Calculated properties

Task: estimate the OFR2 result for AgBi3Te4 [I4/mmm, #139].
Answer: average DOS within approximately ±0.4 eV of the Fermi level 0.509 states/eV per atom

Q: What does r2SCAN0 give for ordered Hg0.5Zn0.5Te [I-42d, #122]?
A: The theoretical band gap is 1.85 eV.

Task: estimate the r2SCAN+rVV10 result for Zr7CrN8 [R-3m, #166].
Answer: average DOS within approximately ±0.4 eV of the Fermi level 0.310 states/eV per atom, spin polarization near the Fermi level -5.96 % and max. atomic spin moment ms 2.372 μ_B

Task: estimate the r2SCAN result for Cd substituting for V in YVO4 [I41/amd] (1 in 6).
Answer: energy of substitution 12.70 eV

Task: estimate the PBEsol+DMFT result for TaVWSi6 [Fmm2, #42].
Answer: maximum dynamically screened moment of a d shell in the paramagnetic state 0.167 μ_B, largest instantaneous d-shell magnetic moment 1.833 μ_B and quasiparticle mass renormalisation 1.099

Task: estimate the PBEsol+DMFT result for a (100) film of RhCo2Pt (thickness ≈ 7 Å).
Answer: maximum dynamically screened moment of a d shell in the paramagnetic state 1.641 μ_B, largest instantaneous d-shell magnetic moment 1.909 μ_B and quasiparticle mass renormalisation 3.611

Task: estimate the PET-OMat-S (machine-learned potential) result for Pd5Zn4Al [P4/mmm, #123].
Answer: wavenumber of the lowest-lying optical phonon at the Brillouin zone centre (negative if imaginary) 57.85 cm^-1

Task: estimate the HSE06 result for strontium at the barium position (Sr_Ba) in Ba2CaAl2P4 [C2/m, #12] (doped with 12.5% strontium).
Answer: lattice constant a 15.61 Å, lattice parameter b 4.010 Å, c lattice constant 7.576 Å, mean dopant–neighbour distance over the 14 closest atoms 3.565 Å and volume change per atom -0.839 %

Q: What does HSE06 give for CsSrCl3 [P4/mbm]?
A: The theoretical lowest direct bandgap is 6.565 eV.

Q: What does DD-RSH-CAM give for a neutral native strontium interstitial (Sr_i) in distrontium divanadate [P-1, #2] (supercell size: 44 atoms)?
A: The theoretical largest Eg near the Fermi energy is 5.334 eV, the theoretical energy of the lowest unoccupied state relative to the highest occupied state is 5.334 eV, the net μ_spin per cell is 2 μ_B and the max. atomic spin moment ms is 0.818 μ_B.

Task: estimate the r2SCAN+rVV10+SOC result for Sc3Ru2Cu [P4/mmm, #123].
Answer: average DOS within approximately ±0.4 eV of the Fermi level 0.522 states/eV per atom

Q: What does HSE06 give for Ga3BN3P (11-20) [P3m1, #156] (4.8 Å thin film)?
A: The theoretical lowest direct bandgap is 2.096 eV.